Computed values

Experimentally, BiF3 (phase not stated) at ambient pressure has a refractive index of 1.74 (at 589 nm).
Q: What does HSE06 give for BiF$_3$ (P6$_3$/mmc) (at p = 5 GPa)?
A: The strong-absorption onset (α = 10 μm⁻¹) is 6.956 eV, the reflectance R at λ = 589 nm is 8.298 %, the optical constant n at 589 nm is 1.809, the absorption index k at 589 nm is 0.000, the optical constant n at 193 nm is 2.324 and the absorption index k at 193 nm is 0.000.

Task: estimate the r2SCAN result for ordered Zn$_{0.5}$Cd$_{0.5}$S$_{0.5}$Se$_{0.25}$Te$_{0.25}$ (Aem2).
Answer: strong-absorption onset (α = 10 μm⁻¹) 2.978 eV, reflectance R at λ = 589 nm 22.23 %, optical constant n at 589 nm 2.774, absorption index k at 589 nm 0.163, optical constant n at 193 nm 1.903 and absorption index k at 193 nm 2.040

Q: What does DD-r2SCANH give for LiNaRaSe$_4$Sn (I$\bar{4}$) ((001) biaxial strain, ε = -2.4%)?
A: The strong-absorption onset (α = 10 μm⁻¹) is 4.091 eV, the reflectance R at λ = 589 nm is 15.02 %, the optical constant n at 589 nm is 2.266, the absorption index k at 589 nm is 0.000, the optical constant n at 193 nm is 2.791 and the absorption index k at 193 nm is 1.750.

Q: What does mBJ give for 2H delafossite CuO$_2$Y ((0001) biaxial strain, ε$_∥$ = -4.5%, ε$_⊥$ = 0)?
A: The strong-absorption onset (α = 10 μm⁻¹) is 3.027 eV, the reflectance R at λ = 589 nm is 15.54 %, the optical constant n at 589 nm is 2.301, the absorption index k at 589 nm is 0.000, the optical constant n at 193 nm is 1.712 and the absorption index k at 193 nm is 0.327.

In experiments on CO2 (solid, Pa-3) at ambient pressure, the refractive index is 1.41 (at 589 nm).
Task: estimate the HSE06+D3 result for CO$_2$ (P4$_2$/mnm) (at p = 4 GPa).
Answer: strong-absorption onset (α = 10 μm⁻¹) 9.718 eV, reflectance R at λ = 589 nm 4.614 %, optical constant n at 589 nm 1.547, absorption index k at 589 nm 0.000, optical constant n at 193 nm 1.685 and absorption index k at 193 nm 0.000

Q: What does MVS give for chalcopyrite MgSiP2 (I-42d)?
A: The strong-absorption onset (α = 10 μm⁻¹) is 3.346 eV, the reflectance R at λ = 589 nm is 24.82 %, the optical constant n at 589 nm is 2.985, the absorption index k at 589 nm is 0.001, the optical constant n at 193 nm is 1.942 and the absorption index k at 193 nm is 2.583.

Task: estimate the HSE06 result for AgClH$_2$O (Pmma) ((001) biaxial strain, ε = +2%).
Answer: strong-absorption onset (α = 10 μm⁻¹) 5.155 eV, reflectance R at λ = 589 nm 7.915 %, optical constant n at 589 nm 1.783, absorption index k at 589 nm 0.000, optical constant n at 193 nm 1.905 and absorption index k at 193 nm 0.495

When AsCu3S4 (enargite, Pmn21) is measured, the refractive index is 2.93 (middle principal value).
Q: What does r2SCAN give for AsCu$_3$S$_4$ (Fmm2)?
A: The strong-absorption onset (α = 10 μm⁻¹) is 0.808 eV, the reflectance R at λ = 589 nm is 29.68 %, the optical constant n at 589 nm is 3.103, the absorption index k at 589 nm is 0.904, the optical constant n at 193 nm is 2.428 and the absorption index k at 193 nm is 1.282.

Q: What does r2SCAN give for ordered Ga$_{0.5}$Al$_{0.5}$P$_{0.5}$As$_{0.5}$ (Pmm2)?
A: The strong-absorption onset (α = 10 μm⁻¹) is 2.886 eV, the reflectance R at λ = 589 nm is 30.03 %, the optical constant n at 589 nm is 3.423, the absorption index k at 589 nm is 0.076, the optical constant n at 193 nm is 1.530 and the absorption index k at 193 nm is 2.870.

Experiment gives BiVO4 (phase not stated) a refractive index of 2.45 (at 670 nm, mean index).
Q: What does HSE06 give for BiVO4 (Cmcm)?
A: The strong-absorption onset (α = 10 μm⁻¹) is 3.768 eV, the reflectance R at λ = 589 nm is 14.88 %, the optical constant n at 589 nm is 2.256, the absorption index k at 589 nm is 0.000, the optical constant n at 193 nm is 2.357 and the absorption index k at 193 nm is 1.206.

Q: What does r2SCAN give for LuSiNO2 (Imma) (on the lattice of LuTiNO2)?
A: The strong-absorption onset (α = 10 μm⁻¹) is 3.870 eV, the reflectance R at λ = 589 nm is 17.25 %, the optical constant n at 589 nm is 2.420, the absorption index k at 589 nm is 0.013, the optical constant n at 193 nm is 2.683 and the absorption index k at 193 nm is 1.133.

Q: What does HSE06 give for Ba2Pb4TiO8 (I4/mmm)?
A: The strong-absorption onset (α = 10 μm⁻¹) is 2.751 eV, the reflectance R at λ = 589 nm is 22.79 %, the optical constant n at 589 nm is 2.819, the absorption index k at 589 nm is 0.144, the optical constant n at 193 nm is 1.890 and the absorption index k at 193 nm is 1.350.

Task: estimate the HSE06 result for F$_6$KOs (R$\bar{3}$).
Answer: strong-absorption onset (α = 10 μm⁻¹) 6.550 eV, reflectance R at λ = 589 nm 4.566 %, optical constant n at 589 nm 1.544, absorption index k at 589 nm 0.000, optical constant n at 193 nm 2.071 and absorption index k at 193 nm 0.077

When unstrained HgTe (F-43m) is measured, the refractive index is 3.7.
Q: What does PBEsol give for HgTe (P3$_2$21) (-3.6% strain along the [0001] axis, no transverse cell relaxation)?
A: The strong-absorption onset (α = 10 μm⁻¹) is 1.394 eV, the reflectance R at λ = 589 nm is 57.12 %, the optical constant n at 589 nm is 4.330, the absorption index k at 589 nm is 3.461, the optical constant n at 193 nm is 1.200 and the absorption index k at 193 nm is 1.764.

Q: What does TASK give for HfO$_6$Pb$_2$Sn (P4/mmm)?
A: The strong-absorption onset (α = 10 μm⁻¹) is 4.849 eV, the reflectance R at λ = 589 nm is 14.42 %, the optical constant n at 589 nm is 2.224, the absorption index k at 589 nm is 0.000, the optical constant n at 193 nm is 2.208 and the absorption index k at 193 nm is 1.345.

Q: What does HSE06 give for F$_3$O$_3$TeTl$_3$ (R3)?
A: The strong-absorption onset (α = 10 μm⁻¹) is 4.386 eV, the reflectance R at λ = 589 nm is 9.270 %, the optical constant n at 589 nm is 1.875, the absorption index k at 589 nm is 0.000, the optical constant n at 193 nm is 2.071 and the absorption index k at 193 nm is 0.735.

Q: What does HSE06 give for CdGeRb$_2$Se$_4$ (I$\bar{4}$) (at the lattice parameters of K$_2$CdGeSe$_4$)?
A: The strong-absorption onset (α = 10 μm⁻¹) is 3.394 eV, the reflectance R at λ = 589 nm is 15.84 %, the optical constant n at 589 nm is 2.322, the absorption index k at 589 nm is 0.000, the optical constant n at 193 nm is 2.424 and the absorption index k at 193 nm is 1.449.

Q: What does r2SCANh give for HfGeO4 (Cmmm) (-3.6% biaxial strain in the (100) plane, other dimensions held)?
A: The strong-absorption onset (α = 10 μm⁻¹) is 6.679 eV, the reflectance R at λ = 589 nm is 10.94 %, the optical constant n at 589 nm is 1.988, the absorption index k at 589 nm is 0.000, the optical constant n at 193 nm is 2.339 and the absorption index k at 193 nm is 0.130.

Task: estimate the Hartree-Fock result for Ag$_3$As$_2$Na$_3$ (R$\bar{3}$m).
Answer: strong-absorption onset (α = 10 μm⁻¹) 6.037 eV, reflectance R at λ = 589 nm 15.52 %, optical constant n at 589 nm 2.300, absorption index k at 589 nm 0.000, optical constant n at 193 nm 3.357 and absorption index k at 193 nm 0.722

Task: estimate the r2SCAN result for ordered Hf$_{0.5}$Ti$_{0.5}$GeO$_4$ (I$\bar{4}$) ((001) biaxial strain, ε = +0.8%).
Answer: strong-absorption onset (α = 10 μm⁻¹) 3.098 eV, reflectance R at λ = 589 nm 16.68 %, optical constant n at 589 nm 2.381, absorption index k at 589 nm 0.000, optical constant n at 193 nm 2.184 and absorption index k at 193 nm 1.177

Measurements on unstrained PbNb2O6 (changbaiite (trigonal), R3m) find a refractive index of 2.476 (at 589 nm, in the basal plane).
Task: estimate the HSE06 result for PbNb2O6 (Pmma) (on the lattice of BaNb2O6).
Answer: strong-absorption onset (α = 10 μm⁻¹) 3.997 eV, reflectance R at λ = 589 nm 17.49 %, optical constant n at 589 nm 2.438, absorption index k at 589 nm 0.000, optical constant n at 193 nm 2.112 and absorption index k at 193 nm 1.931

Experimentally, GeO (amorphous) has a refractive index of 1.78.
Q: What does rev-vdW-DF2 give for GeO (P4/nmm)?
A: The strong-absorption onset (α = 10 μm⁻¹) is 2.582 eV, the reflectance R at λ = 589 nm is 30.10 %, the optical constant n at 589 nm is 3.425, the absorption index k at 589 nm is 0.140, the optical constant n at 193 nm is 2.125 and the absorption index k at 193 nm is 1.990.

Q: What does LAK give for CaO$_3$Sb (R$\bar{3}$)?
A: The strong-absorption onset (α = 10 μm⁻¹) is 2.812 eV, the reflectance R at λ = 589 nm is 16.95 %, the optical constant n at 589 nm is 2.400, the absorption index k at 589 nm is 0.000, the optical constant n at 193 nm is 2.024 and the absorption index k at 193 nm is 1.050.

Task: estimate the revPBE0 result for MgTe (F-43m) (-4.5% uniaxial strain along [111]).
Answer: strong-absorption onset (α = 10 μm⁻¹) 4.935 eV, reflectance R at λ = 589 nm 14.79 %, optical constant n at 589 nm 2.250, absorption index k at 589 nm 0.000, optical constant n at 193 nm 2.285 and absorption index k at 193 nm 2.628